First-principles data

r2SCAN run on amorphous InGaZnO₄ (a-InGaZnO₄), In atom (with a share of the trapped electrons; neighbours O at 2.04, 2.12, 2.16, 2.29 and 2.52 Å; nearest metal In at 2.85 Å; 4.98 Å from the defect) at interstitial H (charge -1; as a hydroxyl; nearest metals Ga at 2.7 Å, In at 2.8 Å, In at 2.8 Å, Zn at 2.9 Å and In at 2.9 Å) (remark: a learned potential made the glass; it may ionize in a larger cell; metals trap two of the electrons, and in HSE06 such forms are almost never as stable as charge +1) finished: increase in s-electron count within the atomic sphere relative to the same atom without the defect = 0.05